Computed values

Q: What does r2SCAN molecular dynamics give for the recoil ejection of Ti from the surface of surface obtained by adding 8.4 O atoms per nm² to the bare (100) face of TiN (surface-normal outward recoil, Er = 19.31 eV, Ti with 1 Ti-N / 4 Ti-O bonds to the surface, 0.25 Å below the topmost atom, lateral cell 0.71 nm², 0 K, one trajectory)?
A: The strongest attractive force pulling the titanium atom back towards the surface is 8.30 eV/Å, the displacement of Ti along the outward surface normal at the maximum restoring force is 1.43 Å, the ejection angle from the surface normal as the Ti clears the surface is 7 °, the lateral KE of the ejected Ti as it comes clear is 0.02 eV, the substrate kinetic energy as the titanium atom escapes from the surface is 2.03 eV and the maximum displacement magnitude among slab atoms when the Ti recoil has just cleared the surface is 1.10 Å.